Computed values

Ga3InTe2Se2 (P3m1), +1% biaxial strain parallel to (0001) by PET-OMat-S+D3(BJ) (machine-learned potential) => energy difference ΔE with respect to the unstrained lattice 1.629 meV/atom, mean in-plane stress σ∥ (positive = tensile) 0.876 GPa
CdTeMoO6 (P-421m), +1% biaxial strain in the (001) plane by PET-MAD-S 1.6+D3(BJ) (machine-learned potential) => energy difference ΔE with respect to the unstrained lattice 1.573 meV/atom, mean in-plane stress σ∥ (positive = tensile) 1.791 GPa
MoWO6, 2D sheet, strained -0.75% along both in-plane axes by RPBE => energy difference ΔE with respect to the unstrained lattice 1.112 meV/atom, mean in-plane stress (σxx + σyy)/2 (negative in compression) -1.316 N/m
Hg2Pr (P6/mmm), +1.2% shear deformation between [1-100] and [0001] by SevenNet-0 (machine-learned potential) (remark: not the ground state) => energy difference ΔE with respect to the unstrained lattice 0.202 meV/atom, τ 0.204 GPa
Ba3SrO4 (Pm-3m), +1.5% shear strain between [110] and [001] by rigid-ion Morse (force field) => energy difference ΔE with respect to the unstrained lattice 0.267 meV/atom, τ 0.286 GPa
ZnSiN2 (P3m1), +0.75% biaxial strain parallel to (0001) by LAK => energy difference ΔE with respect to the unstrained lattice 1.193 meV/atom, mean in-plane stress σ∥ (positive = tensile) 3.178 GPa
monoclinic CuF2, [001] axis strained by -4.5%, remaining dimensions unchanged by MACE-MPA-0 (machine-learned potential) (remark: not the ground state) => energy difference ΔE with respect to the unstrained lattice 9.891 meV/atom, σ_uniaxial (tensile > 0) -5.601 GPa
In2Sc3N5 (R-3m), +1.5% (0001) biaxial strain, out-of-plane dimension fixed by MACE-MPA-0+D3(BJ) (machine-learned potential) => energy difference ΔE with respect to the unstrained lattice 8.126 meV/atom, mean in-plane stress σ∥ (positive = tensile) 7.119 GPa
Zn3CdO4 (Pm), +3% (001) biaxial strain, out-of-plane dimension fixed by HSE06 (remark: doubtful: it includes the strain energy of another functional's geometry) => energy difference ΔE with respect to the unstrained lattice 42.24 meV/atom
Ge4SSe3 (Pm), -3% biaxial strain in the (001) plane, other dimensions held by LDA => energy difference ΔE with respect to the unstrained lattice 16.06 meV/atom, mean in-plane stress σ∥ (positive = tensile) -3.991 GPa
Mo2S3Te (P3m1), uniaxial [0001] strain of -0.75% by PBE+D3(BJ) => energy difference ΔE with respect to the unstrained lattice 0.334 meV/atom, σ_uniaxial (tensile > 0) -0.554 GPa
K2NiF4-type MoSr2O4, uniaxial [110] strain of -2.4% by PET-MAD-S 1.6 (machine-learned potential) => energy difference ΔE with respect to the unstrained lattice 3.537 meV/atom, σ_uniaxial (tensile > 0) -3.508 GPa
In2CS (P3m1), +1% biaxial strain in the (0001) plane by MACE-MPA-0 (machine-learned potential) => energy difference ΔE with respect to the unstrained lattice 1.440 meV/atom, mean in-plane stress σ∥ (positive = tensile) 1.076 GPa
Pt6FeMn (P4/mmm), -1.6% biaxial strain parallel to (100) by PET-OMat-S (machine-learned potential) => energy difference ΔE with respect to the unstrained lattice 5.788 meV/atom, mean in-plane stress σ∥ (positive = tensile) -4.153 GPa
Zn2CdMgO4 (Pm), +4.5% shear deformation between [100] and [010] by SevenNet-l3i5 (machine-learned potential) => energy difference ΔE with respect to the unstrained lattice 2.642 meV/atom, τ 1.399 GPa
TiZrO4 (I-4m2), +2% biaxial strain parallel to (001) by PBE => energy difference ΔE with respect to the unstrained lattice 7.919 meV/atom, mean in-plane stress σ∥ (positive = tensile) 4.893 GPa
GeSi3 (Cmcm), uniaxial [001] strain of +3% by Tersoff (force field) => energy difference ΔE with respect to the unstrained lattice 8.174 meV/atom, σ_uniaxial (tensile > 0) 4.260 GPa
rutile VO2, [100] axis strained by +3%, remaining dimensions unchanged by PET-OMat-S (machine-learned potential) => energy difference ΔE with respect to the unstrained lattice 8.745 meV/atom, σ_uniaxial (tensile > 0) 8.941 GPa
GaIn4Sb5 (Imm2), [001] axis strained by +2.4%, remaining dimensions unchanged by PET-OMAD-S (machine-learned potential) => energy difference ΔE with respect to the unstrained lattice 3.580 meV/atom, σ_uniaxial (tensile > 0) 1.437 GPa
CuPt-ordered Ga2PAs, uniaxial [0001] strain of +1.6% by PET-OMat-S (machine-learned potential) => energy difference ΔE with respect to the unstrained lattice 2.381 meV/atom, σ_uniaxial (tensile > 0) 2.109 GPa
BiTb2O2 (I4/mmm), -1.5% biaxial strain parallel to (100) by PET-OMat-S (machine-learned potential) => energy difference ΔE with respect to the unstrained lattice 3.822 meV/atom, mean in-plane stress σ∥ (positive = tensile) -1.899 GPa
In4SbP3 (P-43m), +3% biaxial strain parallel to (001) by PBEsol => energy difference ΔE with respect to the unstrained lattice 11.22 meV/atom, mean in-plane stress σ∥ (positive = tensile) 2.140 GPa
PbZrO3 (Amm2), +1.6% biaxial strain in the (001) plane, other dimensions held by r2SCAN (remark: doubtful) => energy difference ΔE with respect to the unstrained lattice 7.413 meV/atom
ZnHgMgTe3 (Imm2), uniaxial [010] strain of +1% by PBEsol => energy difference ΔE with respect to the unstrained lattice 0.409 meV/atom, σ_uniaxial (tensile > 0) 0.439 GPa, harmonic average of the effective mass of holes over crystal directions 0.157 m_e